{"compound": "reaction Hf(NH2)Cp2Cl2* → HfCp2Cl2* + NH2* on Hf/N-terminated HfN(100)", "method": "harmonic transition-state theory on RPBE//rev-vdW-DF2", "remark": "an adsorbate's ring lies on the surface, and has nearly left its metal", "log10 of the rate constant of the forward reaction in s⁻¹ at 200 °C": 4.0, "log10 of the rate constant of the forward reaction in s⁻¹ at 300 °C": 5.6, "log10 of the rate constant of the forward reaction in s⁻¹ at 400 °C": 6.7}
{"compound": "reaction (CH3)2NNH2* → CH3N(CH2)NH2* + H* on Ir(111) precovered with 1.9 hfac per nm²", "system": "1.61 nm² cell, hfac: hexafluoroacetylacetonate", "method": "harmonic transition-state theory on r2SCAN+rVV10//rev-vdW-DF2", "remark": "the same calculation in rev-vdW-DF2 missed its lab check on clean surfaces' barriers; may be too fast, as any rise to the separated fragments isn't counted", "log10 of the rate constant of the forward reaction in s⁻¹ at 200 °C": 5.8, "log10 of the rate constant of the forward reaction in s⁻¹ at 300 °C": 7.1, "log10 of the rate constant of the forward reaction in s⁻¹ at 400 °C": 8.0}
{"compound": "surface decomposition of PF3* to PF2* + F* on the Si termination of Mo5Si3(110)", "method": "harmonic transition-state theory on rev-vdW-DF2", "remark": "this method missed its lab check on barriers", "log10 of the rate constant of the forward reaction in s⁻¹ at 200 °C": 3.8, "log10 of the rate constant of the forward reaction in s⁻¹ at 300 °C": 5.3, "log10 of the rate constant of the forward reaction in s⁻¹ at 400 °C": 6.4, "log10 of the reverse reaction rate per site in s⁻¹ at unit coverages and 300 °C": -4.0, "base-10 logarithm of the reactive sticking coefficient at 300 °C": -1.2}
{"compound": "the reaction WOCl4* → WOCl3* + Cl* on Si-terminated tetragonal WSi2(112) precovered with 18.5 W per nm²", "system": "1.24 nm² cell", "method": "harmonic transition-state theory on optB88-vdW//rev-vdW-DF2", "remark": "the same calculation in rev-vdW-DF2 missed its lab check on clean surfaces' barriers; an adsorbed state may be short-lived; it may split as it lands; the layer is metastable; may be too fast, as any rise to the separated fragments isn't counted; further bonds break past the saddle", "log10 of the rate constant of the forward reaction in s⁻¹ at 200 °C": 12.6, "log10 of the rate constant of the forward reaction in s⁻¹ at 300 °C": 12.6, "log10 of the rate constant of the forward reaction in s⁻¹ at 400 °C": 12.7}
{"compound": "reaction CH4* → CH3* + H* on Al/Ir-terminated IrAl(110) precovered with 7.8 CH3 per nm²", "system": "supercell area of 1.02 nm²", "method": "harmonic transition-state theory on RPBE//rev-vdW-DF2", "remark": "the barrier may be too high, as the path starts above the reactants' lowest state", "log10 of the rate constant of the forward reaction in s⁻¹ at 200 °C": -17.9, "log10 of the rate constant of the forward reaction in s⁻¹ at 300 °C": -13.2, "log10 of the rate constant of the forward reaction in s⁻¹ at 400 °C": -9.8, "log10 of the reverse reaction rate per site in s⁻¹ at unit coverages and 300 °C": 8.7, "decadic logarithm of the reactive sticking coefficient at 300 °C in the absence of blocking by the layer": -26.1}
{"compound": "reaction RuCl* → Ru* + Cl* on Ru/Si-terminated CsCl-type RuSi(110) precovered with 14.4 Si per nm²", "system": "supercell area of 0.97 nm²", "method": "harmonic transition-state theory on RPBE//rev-vdW-DF2", "remark": "an adsorbed state may be short-lived; the surface itself rearranges", "log10 of the rate constant of the forward reaction in s⁻¹ at 200 °C": 12.4, "log10 of the rate constant of the forward reaction in s⁻¹ at 300 °C": 12.5, "log10 of the rate constant of the forward reaction in s⁻¹ at 400 °C": 12.5}
{"compound": "reaction MoCp(CO)2(NO)* → Mo(CO)2(NO)* + (Cp)* on Mo(110) precovered with 6.8 O per nm²", "system": "supercell area of 1.75 nm²", "method": "harmonic transition-state theory on rev-vdW-DF2", "remark": "this method missed its lab check on clean surfaces' barriers; an adsorbed state may be short-lived; DFT didn't follow the whole path; the saddle is mainly another motion than the bond's breaking; may be too fast, as any rise to the separated fragments isn't counted", "log10 of the rate constant of the forward reaction in s⁻¹ at 200 °C": -22.2, "log10 of the rate constant of the forward reaction in s⁻¹ at 300 °C": -15.9, "log10 of the rate constant of the forward reaction in s⁻¹ at 400 °C": -11.5}
{"compound": "reaction Al(CH3CH(CH2)CH3)3Cl* + ZrCpCl2* → Al(CH3CH(CH2)CH3)2Cl* + Zr(CH3CH(CH2)CH3)CpCl2* on Al-terminated D023-ZrAl3(110)", "method": "harmonic transition-state theory on r2SCAN+rVV10//rev-vdW-DF2", "remark": "the same calculation in rev-vdW-DF2 missed its lab check on barriers", "common logarithm of the rate constant of the forward reaction in s⁻¹ per site, at 200 °C and unit coverages": -5.2, "common logarithm of the rate constant of the forward reaction in s⁻¹ per site, at 300 °C and unit coverages": -2.3, "common logarithm of the rate constant of the forward reaction in s⁻¹ per site, at 400 °C and unit coverages": -0.2, "log10 of the reverse reaction rate per site in s⁻¹ at unit coverages and 300 °C": 0.0}
{"compound": "the reaction (CH3)2NNH2* → CH3N(CH2)NH2* + H* on Ru(0001) precovered with 4.9 C2H5 per nm²", "system": "1.02 nm² cell", "method": "harmonic transition-state theory on optB88-vdW//rev-vdW-DF2", "remark": "the same calculation in rev-vdW-DF2 missed its lab check on clean surfaces' barriers; the layer has a lower arrangement that the search missed; the search may have missed a lower arrangement of the layer; may be too fast, as any rise to the separated fragments isn't counted", "log10 of the rate constant of the forward reaction in s⁻¹ at 200 °C": 4.4, "log10 of the rate constant of the forward reaction in s⁻¹ at 300 °C": 5.7, "log10 of the rate constant of the forward reaction in s⁻¹ at 400 °C": 6.7}
{"compound": "surface decomposition of AlHI* to AlH* + I* on the Al termination of Ni2Al3(10-11)", "method": "harmonic transition-state theory on optB88-vdW//rev-vdW-DF2", "remark": "the same calculation in rev-vdW-DF2 missed its lab check on barriers; the saddle has no imaginary mode on a rigid slab", "log10 of the rate constant of the forward reaction in s⁻¹ at 200 °C": 10.3, "log10 of the rate constant of the forward reaction in s⁻¹ at 300 °C": 10.6, "log10 of the rate constant of the forward reaction in s⁻¹ at 400 °C": 10.9, "log10 of the reverse reaction rate per site in s⁻¹ at unit coverages and 300 °C": 6.1}
{"compound": "the reaction SiH3N(CH3)2* → SiH2N(CH3)2* + H* on Si-terminated Mo3Si(110) precovered with 3.7 PF3 per nm²", "system": "1.35 nm² cell", "method": "harmonic transition-state theory on RPBE//rev-vdW-DF2", "remark": "the layer rearranges into a higher form than its reference, and a lower one may exist; may be too fast, as any rise to the separated fragments isn't counted; the reactant is unbound in this method, so this means little", "log10 of the rate constant of the forward reaction in s⁻¹ at 200 °C": 12.4, "log10 of the rate constant of the forward reaction in s⁻¹ at 300 °C": 12.6, "log10 of the rate constant of the forward reaction in s⁻¹ at 400 °C": 12.7}
{"compound": "reaction Sc(Me-amd)Cp2* → ScCp2* + Me-amd* on Al/Sc-terminated Al3Sc(111) precovered with 2.5 CH3CH(CH2)CH3 per nm²", "system": "2.03 nm² cell, Me-amd: N,N'-dimethylacetamidinate", "method": "harmonic transition-state theory on rev-vdW-DF2", "remark": "this method missed its lab check on clean surfaces' barriers; the barrier may be far too high, as the path may not begin at the reactant's lowest pose; may be too fast, as any rise to the separated fragments isn't counted", "log10 of the rate constant of the forward reaction in s⁻¹ at 200 °C": -14.5, "log10 of the rate constant of the forward reaction in s⁻¹ at 300 °C": -10.2, "log10 of the rate constant of the forward reaction in s⁻¹ at 400 °C": -7.2, "decadic logarithm of the reactive sticking coefficient at 300 °C in the absence of blocking by the layer": -18.1}
{"compound": "surface reaction HCHO_ads → HCO_ads + H_ads on single-crystal Rh(100)", "method": "harmonic transition-state theory on optB88-vdW//rev-vdW-DF2", "remark": "the same calculation in rev-vdW-DF2 missed its lab check on barriers", "log10 of the rate constant of the forward reaction in s⁻¹ at 200 °C": 12.4, "log10 of the rate constant of the forward reaction in s⁻¹ at 300 °C": 12.5, "log10 of the rate constant of the forward reaction in s⁻¹ at 400 °C": 12.6, "log10 of the reverse reaction rate per site in s⁻¹ at unit coverages and 300 °C": 6.6, "base-10 logarithm of the reactive sticking coefficient at 300 °C": 0.0}
{"compound": "the reaction NH2* + O* → NH* + OH* on Al/Cu-terminated η2-CuAl(001) (axes b < c < a)", "method": "harmonic transition-state theory on rev-vdW-DF2", "remark": "this method missed its lab check on barriers", "common logarithm of the rate constant of the forward reaction in s⁻¹ per site, at 200 °C and unit coverages": 2.6, "common logarithm of the rate constant of the forward reaction in s⁻¹ per site, at 300 °C and unit coverages": 4.4, "common logarithm of the rate constant of the forward reaction in s⁻¹ per site, at 400 °C and unit coverages": 5.6, "log10 of the reverse reaction rate per site in s⁻¹ at unit coverages and 300 °C": 10.1}
{"compound": "the reaction RhCl(CO)2* → Rh(CO)2* + Cl* on Al/Rh-terminated RhAl(110) precovered with 5.9 Cl per nm²", "system": "1.01 nm² cell", "method": "harmonic transition-state theory on RPBE//rev-vdW-DF2", "remark": "an adsorbed state may be short-lived; the saddle has no imaginary mode on a rigid slab; may be too fast, as any rise to the separated fragments isn't counted", "log10 of the rate constant of the forward reaction in s⁻¹ at 200 °C": 12.3, "log10 of the rate constant of the forward reaction in s⁻¹ at 300 °C": 12.3, "log10 of the rate constant of the forward reaction in s⁻¹ at 400 °C": 12.3}
{"compound": "reaction Pt(CH3)3(Cp)* → Pt(CH3)2(Cp)* + CH3* on Si-terminated PtSi(011) (axes b < a < c) precovered with 15.8 Si per nm²", "system": "supercell area of 1.58 nm²", "method": "harmonic transition-state theory on optB88-vdW//rev-vdW-DF2", "remark": "the same calculation in rev-vdW-DF2 missed its lab check on clean surfaces' barriers; the surface itself rearranges; the search may have missed a lower arrangement of the layer; may be too fast, as any rise to the separated fragments isn't counted", "log10 of the rate constant of the forward reaction in s⁻¹ at 200 °C": 4.3, "log10 of the rate constant of the forward reaction in s⁻¹ at 300 °C": 5.8, "log10 of the rate constant of the forward reaction in s⁻¹ at 400 °C": 6.9, "base-10 logarithm of the reactive sticking coefficient at 300 °C": -5.8}
{"compound": "TaCl5* + Si* → TaCl4* + SiCl* on Si-terminated TaSi2(10-12) with a Si precoverage of 11.8 per nm²", "system": "supercell area of 1.53 nm²", "method": "harmonic transition-state theory on r2SCAN+rVV10//rev-vdW-DF2", "remark": "the same calculation in rev-vdW-DF2 missed its lab check on clean surfaces' barriers; a ligand has nearly left the adsorbed molecule; the surface itself rearranges; may be too fast, as any rise to the separated fragments isn't counted", "common logarithm of the rate constant of the forward reaction in s⁻¹ per site, at 200 °C and unit coverages": 4.0, "common logarithm of the rate constant of the forward reaction in s⁻¹ per site, at 300 °C and unit coverages": 5.5, "common logarithm of the rate constant of the forward reaction in s⁻¹ per site, at 400 °C and unit coverages": 6.6}
{"compound": "AlH2(CH3)* → AlH(CH3)* + H* on Al/Cu-terminated θ-CuAl2(101)", "method": "harmonic transition-state theory on RPBE//rev-vdW-DF2", "log10 of the rate constant of the forward reaction in s⁻¹ at 200 °C": 11.1, "log10 of the rate constant of the forward reaction in s⁻¹ at 300 °C": 11.4, "log10 of the rate constant of the forward reaction in s⁻¹ at 400 °C": 11.6, "log10 of the reverse reaction rate per site in s⁻¹ at unit coverages and 300 °C": 9.6, "base-10 logarithm of the reactive sticking coefficient at 300 °C": 0.0}
{"compound": "Si2Cl6* → 2 SiCl3* on mixed Ni/Si-terminated NiSi(111) with 1.7 CH2CHCH2/nm² preadsorbed", "system": "supercell area of 1.16 nm²", "method": "harmonic transition-state theory on rev-vdW-DF2", "remark": "this method missed its lab check on clean surfaces' barriers; the layer rearranges into a higher form than its reference, and a lower one may exist; DFT didn't follow the whole path; may be too fast, as any rise to the separated fragments isn't counted", "log10 of the rate constant of the forward reaction in s⁻¹ at 200 °C": 0.2, "log10 of the rate constant of the forward reaction in s⁻¹ at 300 °C": 2.3, "log10 of the rate constant of the forward reaction in s⁻¹ at 400 °C": 3.7, "decadic logarithm of the reactive sticking coefficient at 300 °C in the absence of blocking by the layer": -9.7}
{"compound": "conversion of the ring species cyclo[C(CH2CH2)CHCHCHCH]* to cyclo[C(CHCH2)CHCHCHCH]* with release of H* onto Al/Ru-terminated RuAl(110)", "method": "harmonic transition-state theory on optB88-vdW//rev-vdW-DF2", "remark": "the same calculation in rev-vdW-DF2 missed its lab check on barriers", "log10 of the rate constant of the forward reaction in s⁻¹ at 200 °C": 10.6, "log10 of the rate constant of the forward reaction in s⁻¹ at 300 °C": 10.9, "log10 of the rate constant of the forward reaction in s⁻¹ at 400 °C": 11.2, "log10 of the reverse reaction rate per site in s⁻¹ at unit coverages and 300 °C": 4.8}
{"compound": "reaction TiCl4* + SiI3* → TiCl3* + SiClI3* on Si/Ti-terminated C54-TiSi2(131) (axes a < b < c)", "method": "harmonic transition-state theory on r2SCAN+rVV10//rev-vdW-DF2", "remark": "the same calculation in rev-vdW-DF2 missed its lab check on barriers; the saddle has no imaginary mode on a rigid slab; close to its periodic image, so may depend on the cell's size; a much lower path may exist; a reactant or product has no intact minimum; further bonds break past the saddle", "common logarithm of the rate constant of the forward reaction in s⁻¹ per site, at 200 °C and unit coverages": -5.1, "common logarithm of the rate constant of the forward reaction in s⁻¹ per site, at 300 °C and unit coverages": -2.0, "common logarithm of the rate constant of the forward reaction in s⁻¹ per site, at 400 °C and unit coverages": 0.3}
{"compound": "reaction AlH(Me-amd)* → Al(Me-amd)* + H* on Al-terminated NiAl(100)", "system": "Me-amd: N,N'-dimethylacetamidinate", "method": "harmonic transition-state theory on r2SCAN+rVV10//rev-vdW-DF2", "remark": "the same calculation in rev-vdW-DF2 missed its lab check on barriers", "log10 of the rate constant of the forward reaction in s⁻¹ at 200 °C": 4.5, "log10 of the rate constant of the forward reaction in s⁻¹ at 300 °C": 6.0, "log10 of the rate constant of the forward reaction in s⁻¹ at 400 °C": 7.1, "log10 of the reverse reaction rate per site in s⁻¹ at unit coverages and 300 °C": 4.7}
{"compound": "the reaction SiClF2* → SiClF* + F* on Si-terminated HfSi(210) (axes b < c < a)", "method": "harmonic transition-state theory on rev-vdW-DF2", "remark": "this method missed its lab check on barriers", "log10 of the rate constant of the forward reaction in s⁻¹ at 200 °C": 9.9, "log10 of the rate constant of the forward reaction in s⁻¹ at 300 °C": 10.4, "log10 of the rate constant of the forward reaction in s⁻¹ at 400 °C": 10.8, "log10 of the reverse reaction rate per site in s⁻¹ at unit coverages and 300 °C": 9.9}
{"compound": "reaction CoCp2* → Co(cyclo[CCHCHCHCH])(Cp)* + H* on Co/Si-terminated CoSi(100) precovered with 6.4 Cl per nm²", "system": "supercell area of 1.56 nm²", "method": "harmonic transition-state theory on RPBE//rev-vdW-DF2", "remark": "includes a transfer of charge that depends on the cell, and is probably overstated; may be too fast, as any rise to the separated fragments isn't counted", "log10 of the rate constant of the forward reaction in s⁻¹ at 200 °C": -4.8, "log10 of the rate constant of the forward reaction in s⁻¹ at 300 °C": -1.8, "log10 of the rate constant of the forward reaction in s⁻¹ at 400 °C": 0.3}